Calculations on a PtSe2-supported PtSSe layer (Se-Pt-S upward) in AbC AcB registry (stacking written from the bottom layer up, anion sites capitalized, lattice mismatch fully accommodated by strain) with rev-vdW-DF2 (remark: not checked against measurements; sensitive to the choice of valence shells) yield an interlayer spacing between the facing atomic planes of 2.876 Å.

Calculations on the gas-phase dissociative electron attachment e⁻ + NiH(dmamp) → Ni(dmamp) + H⁻ (dmamp: 1-dimethylamino-2-methyl-2-propoxo) with ωB97M-V//ωB97X-D3(BJ) (remark: not checked against measurements) yield a thermochemical threshold energy at 0 K of 2.06 eV.

With r²SCAN, we obtain for F on O's site in amorphous In-Ga oxide (In:Ga = 3:1) (charge +1, as a fluoride ion, with F bonded to Ga at 1.95 Å, In at 2.27 Å, In at 2.36 Å) (remark: a learned potential made the glass) a highest harmonic wavenumber of the defect's atoms, with the host held of 392 cm-1 and a Bader charge of that F of -0.80 e.

Calculations on Sn_4 adsorbed on 4H-SiC(0001) precovered with 1 ML of H (one atop each topmost Si) (most favorable stacked or standing-up configuration) with r2SCAN+rVV10 yield a shortest Sn-Sn distance within the cluster of 2.82 Å, a shortest distance to a surface H atom of 3.19 Å, a net Bader charge on the cluster of 0.04 e, a net Hirshfeld spin moment on the cluster of 0.0 μB and an adhesion energy against the free cluster frozen in this shape (positive if bound) of 0.30 eV.

Calculations on gaseous SiMe2(nBu) (name: butyldimethylsilicon) with G0W0@ωB97X-D3(BJ)//ωB97X-D3(BJ) (remark: not checked against measurements) yield a binding energy of occupied level 13 (counted from the highest, with levels of like energy grouped) of 15.4 eV, a binding energy of occupied level 14 (counted from the highest, with levels of like energy grouped) of 16.2 eV, a binding energy of occupied level 15 (counted from the highest, with levels of like energy grouped) of 19.2 eV, a binding energy of occupied level 16 (counted from the highest, with levels of like energy grouped) of 19.2 eV, a binding energy of occupied level 17 (counted from the highest, with levels of like energy grouped) of 20.6 eV and a binding energy of occupied level 18 (counted from the highest, with levels of like energy grouped) of 22.0 eV.

With DD-PBE0 on HSE06 geometries, we obtain for a Ge–H defect pair (Ge_Y–H_i) in cubic Y2O3 (charge +1, spin 1/2, on the Y site with 6 O at a mean 2.28 Å, about C1 symmetry, nucleus: Ge with 3 O at 1.81 to 1.85 Å, part of the defect and with the most spin) (remark: this charge is never the stable one) a quadrupole coupling eQVzz/h of ⁷³Ge of -21.3 MHz and a net spin on the atom (in its Voronoi cell) of 0.347 electrons.

With HSE06, we obtain for a F–F defect pair (F_O–F_i) in monoclinic ZrO2 (charge +1, spin 1/2, on the O site with 3 Zr at a mean 2.09 Å, about C1 symmetry, nucleus: F with 3 Zr at 2.23 to 2.25 Å, 1 F at 2.24 Å and 3 O at 2.44 to 2.54 Å, part of the defect, 3.53 Å from the atom with the most spin) (remark: in a test radical the isotropic part was over 25% off the all-electron value) a principal ¹⁹F hyperfine value (smallest in size) of 1.82 MHz, a principal ¹⁹F hyperfine value (middle in size) of -2.16 MHz, a principal ¹⁹F hyperfine value (largest in size) of -5.88 MHz and a core-polarization part of the isotropic ¹⁹F hyperfine coupling of -1.07 MHz.

With RPBE//rev-vdW-DF2, we obtain for the reaction Ru(C6H6)(chd)* → Ru(cyclo[CH2CHCHCHCHCH])(C6H6)* + H* on Al-terminated RuAl(100) precovered with 4.3 C2H5 per nm² (1.61 nm² cell, chd: 1,3-cyclohexadiene) an energy of the transition state relative to the gas-phase reactant of 2.60 eV and an energy of the transition state less that on the clean surface, both relative to the gas of 1.26 eV.

Calculations on an ordered monolayer of the phosphonic acid C11H25O3P (R-PO(OH)2 → RPO3H* + H*, R = undecyl, H* on a surface anion) on clean GaN(10-10) surface with BEEF-vdW on rev-vdW-DF2 geometries (remark: not checked against measurements; a small difference, which magnifies errors; at one density or more, protons moved, so the layer isn't quite the equation's product) yield a reaction energy per added molecule (on going from 2.43 to 3.04 per nm², negative if favourable) of -5.8 eV and a reaction energy per added molecule (on going from 3.04 to 4.06 per nm², negative if favourable) of -2.1 eV.

Calculations on the recoil ejection of SiBr from the surface of initially bare Si(100), with buckled dimers (p(2×2)), then modified (added HBr: 3.4 per nm²) (kick along the outward normal to the group SiBr as a whole, which has 3 Si-Si bonds to the surface and whose Si lies 2.07 Å below the highest atom, 1.18 nm² cell at 0 K, one trajectory after a recoil of 19.03 eV) with r2SCAN molecular dynamics yield a magnetic moment within the SiBr's atomic spheres (at 9.03 fs) of 0.00 μB, a magnetic moment within the SiBr's atomic spheres (at 18.41 fs) of 0.00 μB, a magnetic moment within the SiBr's atomic spheres (at 28.05 fs) of 0.00 μB, a magnetic moment within the SiBr's atomic spheres (at 38.02 fs) of 0.27 μB, a magnetic moment within the SiBr's atomic spheres (at 50.14 fs) of 0.01 μB and a magnetic moment within the SiBr's atomic spheres (at 61 fs) of 0.00 μB.

Calculations on an O atom (bonded to 3 Ga; 2.69 Å from the defect) at an O vacancy holding one H (charge +1; as H on metal; the missing O was bonded to 3 Ga; nearest metals Ga at 1.8 Å, Ga at 2.1 Å, Ga at 2.4 Å, Ga at 3.2 Å and Ga at 3.5 Å) in amorphous-phase Ga2O3 with r²SCAN (remark: not checked against measurements; a learned potential made the glass; without the cell's charged background, about 0.2 eV higher per unit of positive charge; with the core hole its sign may differ) yield an initial-state O 1s binding-energy shift (relative to its element's mean in the defect-free film) of 0.17 eV and an initial-state O 1s binding-energy shift (relative to the same atom without the defect) of -0.16 eV.

With r²SCAN, we obtain for a Ga atom (bonded to 4 O; 3.49 Å from the defect) at an O vacancy (charge 0; the missing O was bonded to 4 In; nearest metals In at 1.8 Å, In at 1.9 Å, In at 2.4 Å, In at 2.5 Å and Ga at 3.5 Å) in amorphous In-Ga-O with In:Ga = 2:1 (remark: not checked against measurements; a learned potential made the glass; with the core hole its sign may differ) an initial-state Ga 1s binding-energy shift (relative to its element's mean in the defect-free film) of 0.46 eV and an initial-state Ga 1s binding-energy shift (relative to the same atom without the defect) of 0.07 eV.

Calculations on randomly placed Mo atoms on W sites in W in Im-3m (12.0 per 100 lattice sites) with r2SCAN on PBEsol geometries yield a density of states at the Fermi level of 0.42 states/(eV atom).

Calculations on the gas-phase reaction SnCl2 + HBr → SnBrCl + HCl with ωB97M-V//ωB97X-D3(BJ) (remark: this method missed its lab check on activation energies; the saddle lies below the separated products) yield an activation enthalpy at 298 K (from separated reactants, singlet path) of -11.7 kJ/mol.

Calculations on argon trapped by the titanium vacancy in TiSi2 in Cmcm, orthorhombic (Ar adjacent to 10 Si and 2 Ti) with RPBE on rescaled r2SCAN geometries (remark: not checked against measurements; the lowest interstitial has a host atom off its site, which may take a high barrier to reach; the small cell strains the interstitial, raising its energy) yield a binding energy of interstitial Ar to the vacancy (positive if they attract, without zero-point energy) of 4.13 eV and a binding energy of interstitial Ar to the vacancy (positive if they attract, with zero-point energy from r2SCAN) of 4.13 eV.

Calculations on a Pt-for-Zn substitution in zinc-blende ZnTe with r2SCAN+rVV10 (remark: this charge state isn't settled) yield a Bader charge of the Pt atom (defect charge 0) of -0.34 e.